First-principles data

compound & symmetry & case & theory & remark & result \\
\hline
BeK2Rb2AsP & R3m & - & HSE06 & - & calculated electronic band gap 1.47 eV \\
MoVSi4 & C2/m & - & r2SCAN & - & cell parameter a 8.402 angstrom; b 3.168 angstrom; lattice parameter c 6.310 angstrom; density 5.531 g/cm^3; mean distance to the closest neighbouring atom 2.560 angstrom; interaxial angle β in the conventional cell 112.0 ° \\
Al3AsSb2 & P-4m2 & - & r2SCAN+rVV10 & doubtful: it includes the strain energy of another functional's geometry & formation energy -0.32 eV per atom \\
Sb4O2S2TeSe & Cm & - & r2SCAN+D3(BJ) & - & minimum first-shell distance around S 2.428 angstrom; longest S–X distance (X = first-shell neighbor) 2.436 angstrom \\
AgYAl & P63/mmc & on the lattice of MgYAl & r2SCAN & - & density of states within about 0.2 eV of the Fermi energy 0.555 states/eV per atom \\
VMn2CrTa2 & C2/m & - & r2SCAN & doubtful & calculated electronic band gap 0.00 eV \\
SnB2O3Cl2 & P31m & - & r2SCAN+rVV10 & - & formation energy -1.73 eV per atom \\
BaMgSbF & P4/nmm & - & PBEsol & - & bulk modulus B 42 GPa \\
AlIrHfBa & F-43m & - & HSE06 & - & electron effective mass m* 0.23 m0 \\
MgCO3 & P321 & -2% uniaxial strain along [0001] & PET-MAD-S 1.6 (machine-learned potential) & - & elastic strain energy 1.810 meV/atom; tension-positive uniaxial stress -3.107 GPa \\
CdI2-type SiS2 & P-3m1 & uniaxially strained by +0.75% along [11-20] & HSE06+D3(BJ) & - & lowest ω_opt(Γ) (< 0 if imaginary) 249.7 1/cm \\
SnPbBa2Se3S & Pm & - & PBEsol & - & elastic Debye temperature θ_D 197.9 K \\
AlScO3 & P2_1/m & under biaxial strain of +3% in the (100) plane & PBEsol & - & static dielectric constant ε_0 11.3 \\
Ag4SSe & P4mm & - & PBEsol & - & cell volume per atom 22.2 Å3/atom \\
SnInAu10 & C2/m & - & r2SCAN & - & mean distance d_avg of the 12 nearest atoms from the Au site 2.957 angstrom \\
PbLi2SSe2 & Cmc2_1 & - & PBEsol & doubtful & average electronic part of the relative permittivity 7.450; n_∞ (orientational average) 2.729 \\
SiSbH & P3m1 & - & SevenNet-0+D3(BJ) (machine-learned potential) & - & elastic tensor component C44 6.58 GPa; polycrystalline Poisson's ratio ν (Hill average) 0.341 \\
NbIr3 & Pm-3m & - & WC & - & density of states within about 0.2 eV of the Fermi energy 0.398 states/eV per atom; average v_F 6.080 10⁵ m/s \\
MnIr3 & P2/m & - & MS1 & doubtful: it includes the strain energy of another functional's geometry & formation energy -0.17 eV per atom \\
AuPd3 & Pmm2 & - & r2SCAN & - & cell volume per atom 15.6 Å3/atom \\
MgZnSe2 & R3m & - & PBEsol & - & calculated electronic band gap 1.56 eV \\
RhIrTi2 & Fm-3m & - & r2SCAN+D3(BJ)-ATM & - & formation energy -0.85 eV per atom \\
Pd2HfTe6 & R-3 & - & PBEsol+DMFT & - & calculated electronic band gap 0.00 eV \\
TiNiSi4 & P4/mmm & +1.6% biaxial strain in the (100) plane & PBEsol & - & density of states within about 0.2 eV of the Fermi energy 0.353 states/eV per atom; direction-averaged ω_p 4.125 eV; mean ρ_0 × λ over crystal directions 15.53 10⁻¹⁶ Ω m²; elastic strain energy 6.332 meV/atom; average in-plane stress (tensile positive) 4.352 GPa \\
AlGa3P2As2 & Fmm2 & sheared by +5.4% between the [010] and [001] axes & r2SCAN & - & elastic strain energy 12.69 meV/atom; shearing stress 3.496 GPa \\
Al3Ga4Sb4As3 & R3m & - & r2SCAN & - & formation energy -0.35 eV per atom \\
Ti & P6/mmm & -1.2% uniaxial strain along [1-100] & PBEsol & - & average v_F 2.348 10⁵ m/s; elastic strain energy 1.187 meV/atom; tension-positive uniaxial stress -1.923 GPa \\
BiIr2Zr2Sb & P-4m2 & - & PBEsol & - & calculated electronic band gap 1.04 eV \\
CaRuO4 & I41/a & -0.5% biaxial strain in the (001) plane & vdW-DF-cx & - & net magnetization 0.00 Bohr magnetons per atom \\
TaC2 & P6/mmm & - & HSEsol & - & cell volume per atom 8.8 Å3/atom \\
Al2Au2SeS3 & C2 & - & PBEsol & - & cell volume per atom 20.8 Å3/atom \\
Zn3CdMg2O6 & P3m1 & under biaxial strain of +0.8% in the (10-10) plane & PBEsol & - & cell volume per atom 10.2 Å3/atom \\